Computed values

Within PBEsol ΔSCF on r2SCAN+rVV10 geometries, a C atom (in C2H6Al; bonded to 3 H and Al; one of 2 alike) of reacted AlHMe2 (inserted into a surface Si-Si bond) on Si(100)-(2×1):H with H–Si–Si–H dimers (surface concentration Γ = 0.85 nm⁻²) (remark: its lab check passed, but had no case like this; other products may be lower) is found to have a C 1s binding energy (referenced to the vacuum level of the adsorbate-free surface, calibrated to one measured line) of 288.09 eV. Within r²SCAN, V_O–2H complex near the interface of a-HfO2 on a-In2O3 (0.6 Å deep in a-In2O3, measured from interface 1) (remark: one site in one model; a lower structure may be missing; the passivant doesn't stay bonded at the defect; includes a wider rearrangement of the stack; not checked against measurements) is found to have an energy required to remove 2 H as free atoms, with E_F at the VBM of amorphous In2O3 of 10.52 eV, a total binding energy with respect to 2 isolated H atoms (positive = stable), Fermi level at the middle of the a-In2O3 band gap of 9.40 eV and a −ΔE for the capture of 2 free H atoms, E_F at the CBM of a-In2O3 of 8.27 eV. adsorbed Al(iPr-MeAMD)Cl2 on CoAl(110) with both Al and Co in the top layer (iPr-amd: N,N'-diisopropylacetamidinate) was studied in optB88-vdW//rev-vdW-DF2 (remark: the same calculation in rev-vdW-DF2 missed its lab check on binding energies; the program warned about an electronic state), where its harmonic Gibbs free energy of adsorption at 10 Pa and 200 °C equals 0.00 eV, its harmonic Gibbs free energy of adsorption at 10 Pa and 300 °C equals 0.34 eV and its harmonic Gibbs free energy of adsorption at 10 Pa and 400 °C equals 0.67 eV. The reaction Hf(MeCp)2Me(OMe) → Hf(MeCp)2(OMe)* + Me* (Hf(MeCp)2Me(OMe) = methoxo(methyl)bis(methylcyclopentadienyl)hafnium) at a full inhibitor layer of trimethoxy(propyl)silane (bound by Si(nPr)(OMe)3 → SiC5H13O2* + CH2O* + ½ H2; 2.0 per nm²) on bare W(110) (1.48 nm² cell) was studied in r2SCAN+rVV10 (remark: an unconfirmed saddle; the inhibitors move aside, over an unknown barrier), where its Bader charge on the reacting W atom in the transition state equals -0.02 e, its Bader charge on the reacting Hf atom in the transition state equals 2.21 e and its Bader charge on the reacting C atom in the transition state equals -0.40 e. the 4-cation-layer free-standing R3 HfO2(111) slab (planes indexed in a 5.1 Å × 5.1 Å × 5.1 Å cell, no surface passivation, +/− faces refer to the polarization as cleaved) was studied in one-shot HSE06 on r2SCAN+rVV10 orbitals and geometries (remark: not checked against measurements; the film left that phase as it relaxed, and what it became depends on the search), where its surface excess energy per unit area relative to the parent crystal, averaged over both sides equals 0.927 J/m2 and its excess energy over the monoclinic bulk crystal (space group P21/c) equals 529.7 meV per cation. An O atom (bonded to 2 In and 1 Zn; 3.03 Å from the defect) at interstitial H (charge -1; as a hydroxyl; nearest metals Ga at 2.4 Å, Zn at 2.5 Å, In at 3.1 Å, Ga at 3.4 Å and Zn at 3.6 Å) in InGaZnO4 (amorphous, low density, 5.53 g/cm³) was studied in LAK on r2SCAN geometries (remark: such values missed their lab check; a learned potential made the glass; metals trap two of the electrons, and in HSE06 such forms are almost never as stable as charge +1; includes a lasting rearrangement of the glass), where its ¹⁷O NMR quadrupolar coupling parameter C_Q equals 3.73 MHz. the gas-phase reaction GaEt → GaH + C2H4 was studied in r2SCAN-D4//PBE0-D3(BJ) (remark: the same calculation in ωB97M-V missed its lab check; the saddle lies below the separated products), where its ΔH‡ (298 K), one step equals 74.3 kJ mol⁻¹. The band of the symmetric N-C stretch of CH3 bonded to N (mixed with the rock of CH3 bonded to N; one mode per cell) at the reacting site after the step Ge-H* + SiMe3(NMe2) → Ge-NMe2* + SiHMe3 on Ge(100)-(2×1):H with one H bonded to each Ge of every dimer (in-plane cell area of 1.3 nm²) was studied in rev-vdW-DF2 (remark: the product may have lower forms), where its mean bond distance of the stretching bonds equals 1.457 Å.